HfZrO4 in Pc, vacancy of Zr, polar orthorhombic phase, Hf and Zr in alternate (001) planes, charge -4, atom: Zr with 7 O at 1.92 to 2.31 Å, 3.7 Å from the defect / HSE06 ΔSCF on r²SCAN geometries (remark: such values missed their lab check, which had only other elements) / Zr 3d BE shift vs. pristine crystal: -0.88 eV
o-Hf0.5Zr0.5O2(100) on a-SiO2, Zr atom (bonded to 7 O at 2.06 to 2.39 Å and 1 H at 2.15 Å; bonded to the added H; 6.1 Å into the orthorhombic Hf0.5Zr0.5O2 from the interface) at interstitial H (charge -1; 4.1 Å into the orthorhombic Hf0.5Zr0.5O2 from the interface) in a stack / r²SCAN ΔSCF on HSE06 geometries (remark: atoms' shifts narrowly missed their lab check; one small model of the interface; the alloy is an ordered stand-in) / Zr 3d BE shift vs. the same atom without the defect: -0.13 eV